| crystal | space group | case | functional | remark | result |
|---|---|---|---|---|---|
| amorphous Ga-Zn oxide (Ga:Zn = 2:1) | - | O atom (neighbours Ga at 1.88 Å (which has 4 O), Zn at 2.01 Å (4 O), Zn at 2.03 Å (4 O), Zn at 2.03 Å (4 O)), defect-free, quenched sample 4, 1 eV broadening, energy scale calibrated to ZnO's measured peak | r²SCAN with half a core hole | such values missed their lab check; a learned potential made the glass | O K-edge XANES onset energy at σ = 0.25 Mb 533.01 eV; centre of gravity of the oxygen K-edge X-ray absorption spectrum over 528–548 eV 538.75 eV; O K-edge XAS peak position (1st of 3 peaks) 535.7 eV; E_peak (O K-edge XAS, 2nd of 3 peaks) 538.5 eV; energy of the 3rd of 3 absorption maxima at the oxygen K edge 543.9 eV |
| tetragonal SrTiO3 | I4/mcm | Tc on Ti's site, charge +2, spin 1/2, about C1 symmetry, nucleus: O with 1 Tc at 1.87 Å, 1 Ti at 2.13 Å and 2 Sr at 2.73 to 2.75 Å, 1.87 Å from the atom with the most spin | r²SCAN on HSE06 geometries | some of the distortion may be the host's own | N↑ − N↓ in the atom's Voronoi cell 0.100 electrons |
| elementary step SiCl2F* → SiClF* + Cl* on the Si-terminated (210) surface of HfSi (cell with b < c < a) | - | - | r²SCAN+rVV10//rev-vdW-DF2 | the same calculation in rev-vdW-DF2 missed its lab check | reaction barrier measured from the adsorbed reactant 0.14 eV |
| extra germanium atom in an interstitial position near the boundary between HfO2/SiO2 and the (001) face of Si0.75Ge0.25 strained to match silicon | - | 7.0 Å into the Si0.75Ge0.25 from interface 4, the lower (001) face of Si0.75Ge0.25 against SiO2, bonded to 2 Ge + 4 Si at charge +2, bonded to 3 Si at charge -2 | TASK | one site in one model; shallow levels aren't counted | most stable defect charge state with the Fermi energy at the valence-band maximum of Si0.75Ge0.25 2 e; stable charge q at the Si0.75Ge0.25 conduction-band edge Fermi level position 0.00 e |
| calcium fluoride (CaF2) | Fm-3m, No. 225 | H in an interstitial position, charge +1, D2h symmetry, local vibrational mode: the 2nd highest of 3, a bend or wag of H across its bonds to F and F | RPBE at r²SCAN's lattice | - | mode frequency (harmonic) 1608 cm⁻¹ |
| reaction Ir(EtCp)(chd)* + O* → Ir(cyclo[C(CH2CH2)CHCHCHCH])(chd)* + OH* on Ir(100) | - | chd: 1,3-cyclohexadiene | rev-vdW-DF2 | - | d(C–H) at the transition state for the bond being cleaved 1.37 Å; forming H-O bond distance at the TS 1.35 Å; magnitude of the TS imaginary frequency with the slab atoms held fixed 1506 cm⁻¹; Bader charge on the adsorbate in the transition state (net) -0.54 e; ZPVE correction to the forward barrier height -0.22 eV |
| rearranged form of fluorinated α-Al2O3(1-102), with terminal F and bridging F, after adsorbing 3.3 HF per nm² | - | 1.22 nm² cell | r²SCAN+rVV10 | a rebuilt layer, which a real surface needn't reach | vacuum potential energy step change from the unmodified surface, relative to the deep-slab potential 0.77 eV |
| O dangling bond (backed by one Si) with added CH3 near the interface of SiO2 on the polar faces of 4H-SiC | - | 3.3 Å into the amorphous SiO2 from interface 1, the Si face, (0001), of 4H-SiC against SiO2 | HSE06 | one site in one model | net spin magnetic moment in charge state 0 0.00 Bohr magnetons |
| the reaction AlCl3* → AlCl2* + Cl* on Al/Ni-terminated NiAl(110) precovered with 3.2 CH2CHCH2 per nm² | - | 0.94 nm² cell | harmonic transition-state theory on r²SCAN+rVV10//rev-vdW-DF2 | the same calculation in rev-vdW-DF2 missed its lab check on clean surfaces' barriers; the surface itself rearranges; may be too fast, as any rise to the separated fragments isn't counted | 200 °C forward rate constant, log10(k/s⁻¹) 5.8; 300 °C forward rate constant, log10(k/s⁻¹) 7.0; 400 °C forward rate constant, log10(k/s⁻¹) 7.8 |
| tungsten carbide (WC) | P-6m2, No. 187 | vacancy-assisted Ti migration, on W's site, paired with a vacancy of W | PBEsol on r²SCAN geometries | not checked against measurements; may not be converged with the cell's size | E_b(solute–vacancy), with E_b > 0 for attraction 0.38 eV |
| amorphous SiO2 with 4.1 OH per nm² | - | etch step (*O)2Si(OH)2 + HF(g) → (*O)SiF(OH)2 + *OH (HF breaking the Si-O back bond, with a neighbouring group of the surface as the proton's relay), at a site where one Si atom starts bonded to O at 1.60, O at 1.63, O at 1.64, O at 1.64 Å, 1.45 nm² cell | ωB97M-V//r²SCAN+rVV10 with a CCSD(T) cluster correction | r2SCAN+rVV10 missed its lab check on barriers; one patch of a glass that a learned potential made; one site of one small amorphous model; the surface is metastable, as it has a lower form | activation energy E_a, referenced to the adsorbed state 2.26 eV |
| the gas-phase dissociation SeMe(NiPr2)⁺ → Se(NiPr2)⁺ + CH3 | - | - | ωB97M-V//ωB97X-D3(BJ) | not checked against measurements; the ion is at best metastable | energy of dissociation at 0 K 2.47 eV |